DFT results

At the DFT-PBE level, ST12 Ge shows a cell parameter a of 6.016 Å and a length of lattice vector c of 7.163 Å. Experiment gives it a = 5.93, c = 6.98 Å (st12). At the SevenNet-l3i5 (machine-learned potential) level, Zr2InC MAX phase shows a cell volume per atom of 19 Å³ per atom. At the MACE-MPA-0+D3(BJ) (machine-learned potential) level, CuPt-type In0.5Al0.5P shows a cell volume per atom of 23 Å³ per atom. At the PET-OMAD-S (machine-learned potential) level, In5GaAl3Sb3As6 in No. 157 shows a formation energy of -0.2 eV per atom. At the HSE06@PBE level, a (010)-oriented Al2GaP2As surface in No. 44 (slab thickness = 5.9 Å) shows an E_vac − E_CBM of 4.8 eV. According to LDA+SOC, a sheet of PtS2 in P-3m1 (3 layers) has a valence band maximum below the vacuum level of 5.6 eV. According to SevenNet-l3i5 (machine-learned potential), SrHfO3 in No. 127 has a cell volume per atom of 14 Å³ per atom. At the DFT-PBEsol level, a La_Zr center in tetragonal ZrO2 (site fraction 1/8) shows a cell parameter a of 3.649 Å, a length of lattice vector c of 5.240 Å, a mean distance between the dopant and its 4 nearest neighbours of 2.383 Å and a volume change per atom of 4.850 %. At the SevenNet-l3i5 (machine-learned potential) level, BaPbZrSnO6 in No. 216 shows a highest phonon frequency at q = 0 for the cell used in the calculation of 769.1 1/cm. At the rVV10 level, Zr4CN3 in No. 221 (remark: doubtful: it includes the strain energy of another functional's geometry) shows a formation energy of -1.6 eV per atom. At the DFT (LDA) level, a 2D sheet of LiCuHf2Se5 in No. 63 (2 layers thick) shows a calculated min. direct gap of 0.259 eV. According to DFT-PBE, CaIrS2O in No. 63 has a formation energy of -1.1 eV per atom. At the rSCAN level, a (110)-oriented elpasolite Rb2NaCoF6 surface (slab thickness = 6.1 Å) shows a maximum local spin moment of 3.214 μB. At the PET-OMAD-S (machine-learned potential) level, an Ag_Pb center in PbCdSe2 in No. 166 (site fraction 1/7) shows a substitution energy E_sub of 1.2 eV. According to rVV10, ordered ZrBr1.5Cl2.5 in No. 1 (remark: doubtful: it includes the strain energy of another functional's geometry) has a ΔH_mix relative to ZrCl4 (P2/c) and ZrBr4 (P2/c) of 2.566 meV per atom. At the DFT-PBE level, Zn2SnGeO6 in No. 146 shows a ρ of 6.276 g/cm^3, an avg. NN distance rNN of 1.972 Å, a cell parameter a of 5.215 Å, a length of lattice vector c of 14.09 Å, a mean interatomic distance between germanium and its 6 nearest neighbouring atoms of 1.948 Å and a mean interatomic distance between tin and its 6 nearest neighbouring atoms of 2.086 Å.